DFT results

Boltzmann equation in r2SCAN predicts that rhombohedral Co4Ge3Sb6Te3 (space group R-3, No. 148) (temperature: 300) has a mean κ_lat at T = 300 K obtained by solving the phonon Boltzmann equation with r2SCAN force constants of 4.85 W/mK, a κ_lat along the lowest-conductivity axis (T = 300 K, BTE, r²SCAN) of 4.71 W/mK, a ratio of maximum to minimum directional lattice thermal conductivity at 300 K from the Boltzmann transport equation with the r2SCAN functional of 1.09, a mean phonon Γ/ω at 300 K (r2SCAN BTE) of 0.56 % and a Wigner coherence term as a fraction of the total lattice thermal conductivity at 300 K (r2SCAN, Boltzmann transport) of 3.63 %. When CoSb1.5Ge0.75Te0.75 (alloy, skutterudite, Im-3) is measured, the thermal conductivity is 3.82 W/(m K) (polycrystal, 298 K, lattice part).

Boltzmann equation in r2SCAN predicts that Sr3Al2O6 (space group R3c) (temperature: 300) has a mean κ_lat at T = 300 K obtained by solving the phonon Boltzmann equation with r2SCAN force constants of 1.05 W/mK, a mean fractional phonon linewidth ⟨Γ/ω⟩ at T = 300 K from r²SCAN of 6.4 % and a proportion of the phonon thermal conductivity due to interband tunnelling at 300 K in r2SCAN of 65 %.